With LAK on r2SCAN geometries, we obtain for a Ga atom (bonded to 4 O; 3.36 Å from the defect) at interstitial H (charge -1; as H on metal; nearest metals Ga at 1.7 Å, Zn at 1.7 Å, Ga at 2.4 Å, In at 2.9 Å and In at 2.9 Å) in amorphous oxide with a metal composition of In:Ga:Zn = 3:2:1 (remark: such values missed their lab check; a learned potential made the glass; usually not the lowest form at this charge) a C_Q(⁷¹Ga) of 15.9 MHz.
Calculations on a Ga atom (bonded to 4 O and 1 H; to 4 O without the defect; 1.92 Å from the defect) at interstitial H (charge -1; as H on metal; nearest metals Zn at 1.7 Å, Ga at 1.9 Å, Zn at 2.1 Å, Ga at 2.4 Å and Zn at 2.9 Å) in amorphous In-Ga-Zn oxide (In:Ga:Zn = 1:3:6) with r2SCAN (remark: such values missed their lab check; a learned potential made the glass; usually not the lowest form at this charge) yield a C_Q(⁷¹Ga) of -14.5 MHz and an electric field gradient asymmetry parameter of 0.53.
Calculations on a Ga atom (bonded to 4 O; 2.79 Å from the defect) at an O vacancy holding two H (charge +2; as one H on metal and a hydroxyl; the missing O was bonded to 3 In and 1 Zn; nearest metals In at 2.1 Å, In at 2.3 Å, Zn at 2.3 Å, In at 2.6 Å and Ga at 3.3 Å) in amorphous oxide with a metal composition of In:Ga:Zn = 4:1:1 with HSE06 on r2SCAN geometries (remark: such values missed their lab check; a learned potential made the glass) yield a C_Q(⁷¹Ga) of -21.0 MHz.
With LAK on r2SCAN geometries, we obtain for a Ga atom (bonded to 4 O and 1 H; to 4 O without the defect; 1.76 Å from the defect) at an O vacancy holding two H (charge +2; as one H on metal and a hydroxyl; the missing O was bonded to 3 Ga; nearest metals Ga at 1.8 Å, Ga at 1.8 Å, Ga at 2.3 Å, Ga at 2.9 Å and Ga at 3.3 Å) in amorphous Ga2O3 (remark: such values missed their lab check; a learned potential made the glass) a C_Q(⁷¹Ga) of -18.4 MHz.